Computed values

Crystal; Case; Method; Remark; Result
α-cristobalite SiO2(101) surface with a single-silanol density of 4.9 nm⁻²; reaction O-H* + Si2H6 → O-SiH3* + SiH4 (first ligand exchange), surface cell area 1.63 nm²; transition-state theory on r2SCAN+rVV10; "this method missed its lab check on barriers; a lower path may exist"; "log10 of the gas-surface reaction rate in s⁻¹ per free site at a reactant gas pressure of 1 Torr and 100 °C -17.0; log10 of the gas-surface reaction rate in s⁻¹ per free site at a reactant gas pressure of 1 Torr and 200 °C -13.1; log10 of the gas-surface reaction rate in s⁻¹ per free site at a reactant gas pressure of 1 Torr and 300 °C -10.5; log10 of the gas-surface reaction rate in s⁻¹ per free site at a reactant gas pressure of 1 Torr and 400 °C -8.7; log10(k/s⁻¹) from the adsorbed state at 100 °C -10.8; log10(k/s⁻¹) from the adsorbed state at 200 °C -6.1"
(100)-(2×1) Si0.5Ge0.5 with one Cl on each dimer atom; etch step (*Si)2(*SiCl)GeCl + HCl(g) → (*Si)2GeCl2 + *SiHCl (HCl breaking the Ge-Si dimer bond), 1.22 nm² cell, Ge site starting with one 2.16 Å bond to Cl and 2.40, 2.41 and 2.46 Å bonds to Si; transition-state theory on ωB97M-V//r2SCAN+rVV10; "r2SCAN+rVV10 missed its lab check on barriers; one random arrangement of the alloy"; "log10 of the rate of passing over the activation barrier in s⁻¹ per available site, gas reactant at 1 Torr, 25 °C -27.0; log10 of the rate of passing over the activation barrier in s⁻¹ per available site, gas reactant at 1 Torr, 250 °C -14.2; log10 of the rate of passing over the activation barrier in s⁻¹ per available site, gas reactant at 1 Torr, 600 °C -7.3; log10(k/s⁻¹) from the adsorbed state at 25 °C -20.2"
clean Si(001)-(2×1) under +3.0% biaxial strain; "reaction SiH2Cl2(g) → SiH2Cl* + Cl* (dissociative adsorption; the two halves go to facing atoms of two dimer rows) at whichever two nearby dimer atoms give the lowest path (bare Si and bare Si), surface cell area 2.51 nm²"; transition-state theory on r2SCAN+rVV10; "this method missed its lab check on barriers; a bare dimer is flat rather than buckled in some state; a barrierless path may exist; on this stretched face a flat dimer may be lower"; "log10 of the gas-surface reaction rate in s⁻¹ per free site at a reactant gas pressure of 1 Torr and 400 °C 4.2; log10 of the gas-surface reaction rate in s⁻¹ per free site at a reactant gas pressure of 1 Torr and 600 °C 3.7; log10 of the gas-surface reaction rate in s⁻¹ per free site at a reactant gas pressure of 1 Torr and 800 °C 3.4; log10 of the gas-surface reaction rate in s⁻¹ per free site at a reactant gas pressure of 1 Torr and 1000 °C 3.2"